Simulation summary

r2SCAN+U predicts that monoclinic VSiO₃(0 1 0) (space group #15) has a surface formation energy of 1.4 J m-2.
r2SCAN meta-GGA gives the (01-16) surface of CaMg8Tc(CN2)10 (space group P-3m1) a surface formation energy of 0.8 J m-2.
r2SCAN+rVV10 predicts that tetragonal MgGeBi₂(1 0 2) (space group #122) (remark: perhaps lowered by a distortion) has a surface formation energy of 0.5 J m-2.
r2SCAN meta-GGA gives hexagonal Co₂Fe₃Y(213̄0) (space group #191) a surface formation energy of 2.0 J m-2.
r2SCAN meta-GGA gives tetragonal CuPd₂Ni₃(1 0 2) (space group #123) a surface formation energy of 1.8 J m-2.
r2SCAN meta-GGA gives monoclinic AgSbSe(1 0 0) (space group #14) a surface formation energy of 0.2 J m-2.
r2SCAN meta-GGA gives monoclinic Co₂CrVSi₂(1 1 2̄) (space group #11) a surface formation energy of 2.4 J m-2.
r2SCAN meta-GGA gives monoclinic MoNa₃N₃(0 2 1) (space group #12) a surface formation energy of 0.6 J m-2.
r2SCAN+U gives the (100) surface of ZnMnGeO4 (space group Pnma) a surface formation energy of 0.9 J m-2.
r2SCAN meta-GGA predicts that trigonal Fe₆MoTi₂(011̄3) (space group #164) has a surface formation energy of 2.4 J m-2.
r2SCAN meta-GGA gives triclinic TaBiO₄(0 0 1) a surface formation energy of 0.7 J m-2.
r2SCAN meta-GGA gives rhombohedral WVLaKO₆(101̄7) (space group #148) a surface formation energy of 1.2 J m-2.
r2SCAN meta-GGA predicts that orthorhombic Ni₂FeGe₃(1 0 1) (space group #62) has a surface formation energy of 1.5 J m-2.
r2SCAN meta-GGA gives trigonal Al₃CoFe(011̄2) (space group #156) a surface formation energy of 1.9 J m-2.
r2SCAN meta-GGA gives the (112) surface of Mn3Fe (space group P4/mmm) a surface formation energy of 2.1 J m-2.
r2SCAN meta-GGA gives cubic Ta₃N₄(1 0 0) (space group #220) (remark: perhaps lowered by a distortion) a surface formation energy of 0.1 J m-2.
r2SCAN meta-GGA gives tetragonal In₂V₅Nb(0 0 1) (space group #115) a surface formation energy of 1.8 J m-2.
r2SCAN+rVV10 predicts that the (100) surface of C10H8 (space group P21/c) has a surface formation energy of 0.1 J m-2.
r2SCAN+rVV10 gives the (111) surface of AgMn2InTe4 (space group I-42m) a surface formation energy of 0.5 J m-2.
r2SCAN meta-GGA predicts that the (103) surface of MgBe8C3N2 (space group I-4m2) (remark: may be polar) has a surface formation energy of 1.8 J m-2.
r2SCAN+rVV10 gives trigonal In₂SbAs(011̄3) (space group #156) a surface formation energy of 0.6 J m-2.
r2SCAN meta-GGA gives the (211) surface of FeSi (space group Pm-3m) (no spin) a surface formation energy of 2.3 J m-2.
r2SCAN meta-GGA gives the (100) surface of LaCo4Ru (space group Cmmm) a surface formation energy of 1.8 J m-2.
r2SCAN+rVV10 predicts that triclinic CdI₂Cl₃(1 0 0) (space group #2) has a surface formation energy of 0.2 J m-2.
r2SCAN meta-GGA gives the (0001) surface of Hf2Ni9Ge (space group R3m) (no spin) a surface formation energy of 2.0 J m-2.
r2SCAN meta-GGA predicts that monoclinic Ga₂Ni₇Mn₃Y₆(0 0 1) (space group #12) has a surface formation energy of 1.5 J m-2.
r2SCAN meta-GGA predicts that the (101) surface of K2TbNb5O15 (space group P4/mbm) (remark: perhaps lowered by a distortion) has a surface formation energy of 0.9 J m-2.
r2SCAN meta-GGA gives hexagonal PbTi₂(112̄0) (space group #194) a surface formation energy of 1.2 J m-2.
r2SCAN meta-GGA predicts that cubic Pd₁₂Co₄S₇(1 1 0) (space group #217) has a surface formation energy of 1.1 J m-2.
r2SCAN meta-GGA predicts that the (100) surface of CaTiF6 (space group Fm-3m) has a surface formation energy of 0.3 J m-2.
r2SCAN meta-GGA predicts that the (01-12) surface of NaNdF4 (space group P3) has a surface formation energy of 0.8 J m-2.
r2SCAN meta-GGA gives tetragonal Bi₉Co₂La₉(1 1 0) (space group #139) a surface formation energy of 0.5 J m-2.